Relaxed structures from a DFT study of a free-standing 0.48 nm diameter [001] nanowire of W2N (I41/amd); 12 atoms per repeat

They can include metastable forms, forms that only their symmetry keeps from distorting, and reference structures, such as a clean host or a free molecule. Many lattices were held, and may come from another functional.

A wire (4 N and 8 W atoms), relaxed in PBEsol:
12
Lattice="7.8595 0 0 0 14 0 0 -7 12.1244" pbc="T F F"
N 1.965 2.339 4.901
N 0 4.661 4.901
W 7.678 2.627 5.097
W 2.146 4.373 5.097
W 4.112 2.534 5.189
W 5.713 4.465 5.189
W 1.783 2.534 6.936
W 0.182 4.466 6.936
W 6.076 2.627 7.028
W 3.748 4.373 7.028
N 3.93 2.339 7.223
N 5.895 4.661 7.223

A wire (4 N and 8 W atoms, spin-polarized), relaxed in r2SCAN:
12
Lattice="7.8595 0 0 0 14 0 0 -7 12.1244" pbc="T F F"
N 1.965 2.347 4.908
N 0 4.655 4.908
W 7.617 2.623 5.085
W 2.201 4.377 5.083
W 4.172 2.524 5.184
W 5.658 4.48 5.186
W 1.729 2.519 6.938
W 0.242 4.476 6.94
W 6.131 2.623 7.042
W 3.687 4.377 7.039
N 3.93 2.345 7.216
N 5.895 4.653 7.217

A wire (4 N and 8 W atoms), relaxed in r2SCAN:
12
Lattice="7.8595 0 0 0 14 0 0 -7 12.1244" pbc="T F F"
N 2.056 2.351 4.864
N 0.014 4.646 4.939
W 7.578 2.622 5.082
W 2.214 4.348 5.074
W 4.18 2.47 5.178
W 5.574 4.47 5.201
W 1.643 2.53 6.922
W 0.249 4.53 6.947
W 3.65 4.378 7.042
W 6.145 2.651 7.051
N 3.942 2.355 7.186
N 5.982 4.649 7.26
